DFT results

compound	symmetry	case	theory	remark	energy of formation [eV]
ZrTiN2	P-6m2	neutral Ti vacancy, 36-atom cell, from the pure elements	DFT (PBEsol)	-	5.11
Al₅P₂As₃	R3m	neutral Al-on-P antisite defect (site 2 of 2), pure-element reservoirs, 70-atom supercell	DFT (PBE)	-	4.11
cristobalite-type BPO4	I-4	neutral B vacancy, 30-atom cell, from the pure elements	DFT (PBEsol)	-	11.71
ThNi2	Fd-3m	neutral B interstitial, 24-atom cell, Th-rich	r2SCAN meta-GGA	-	0.25
Nb₈As₃P₅	Cm	neutral P-on-Nb antisite defect (site 7 of 8), pure-element reservoirs, 32-atom supercell	DFT (PBEsol)	-	4.21
α-Mn₃O₄	-	neutral H interstitial, in the oxygen-rich limit, using a cell of 28 atoms	DFT (PBEsol)	-	0.90
Ga₃InAl₂N₃P₃	P31m	neutral P vacancy (next to 1 Al and 3 Ga), pure-element reservoirs, 36-atom supercell	SCAN	doubtful: it includes the strain energy of another functional's geometry	1.67
HfZrSnSe6	P3m1	neutral Se vacancy (site 5 of 6), 36-atom cell, from the pure elements	PBE+D3(BJ)	-	3.45
SiGe	P1	neutral H interstitial, in the germanium-rich limit, using a cell of 36 atoms	PET-OMat-S (machine-learned potential)	-	1.21
NbSi₂C₃	P3m1	neutral Si-on-Nb antisite defect, pure-element reservoirs, 24-atom supercell	MACE-MPA-0 (machine-learned potential)	-	0.33
PdAuAg6	P4/mmm	neutral Pd-on-Au antisite, 32-atom cell, from the pure elements	r2SCAN meta-GGA	-	-0.07
CdZn5Te6	P1	neutral Te vacancy (site 5 of 6), 24-atom cell, from the pure elements	DFT-LDA	doubtful: it includes the strain energy of another functional's geometry	3.12
TiSi	Cmmm	neutral Si-on-Ti antisite defect, in the silicon-rich limit, using a cell of 32 atoms	PET-OMat-S (machine-learned potential)	-	0.22
Al₃Ga₂P₃As₂	Imm2	neutral interstitial P, pure-element reservoirs, 30-atom supercell	SevenNet-0 (machine-learned potential)	-	2.08
L12 InAg₃	-	neutral O interstitial, in the silver-rich limit, using a cell of 32 atoms	DFT-LDA	doubtful: it includes the strain energy of another functional's geometry	-1.32
K₂Sb₂HfS₆	P3̄	neutral interstitial Sb, pure-element reservoirs, 33-atom supercell	DFT (PBEsol)	doubtful	2.09
Mo₃NbS₈	Pmm2	neutral Nb-on-Mo antisite defect (site 3 of 3), pure-element reservoirs, 24-atom supercell	r2SCAN meta-GGA	doubtful: it includes the strain energy of another functional's geometry	-0.32
tetragonal ZrO₂	-	neutral Li interstitial, in the zirconium-rich limit, using a cell of 48 atoms	r2SCAN meta-GGA	-	1.75
GeSi₂	P3m1	neutral Ge vacancy (next to 4 Ge), in the germanium-rich limit, using a cell of 36 atoms	DFT (PBEsol)	doubtful: it includes the strain energy of another functional's geometry	1.91
Mo₂STe₃	P3m1	neutral Te vacancy (site 2 of 3), pure-element reservoirs, 24-atom supercell	rVV10	-	2.30
Al₂In₂PAs₃	R3m	neutral O interstitial, pure-element reservoirs, 32-atom supercell	DFT-LDA	-	-2.19
Nb₂Ba₄O₉	P6₃/m	neutral Ba vacancy (site 3 of 3), pure-element reservoirs, 30-atom supercell	SevenNet-0 (machine-learned potential)	-	7.41
SiSe₂	Ibam	neutral interstitial Se, in the silicon-rich limit, using a cell of 48 atoms	PBE+D3(BJ)	-	1.41
hexagonal HfB₂	-	neutral B vacancy, in the hafnium-rich limit, using a cell of 24 atoms	MACE-MPA-0 (machine-learned potential)	-	1.10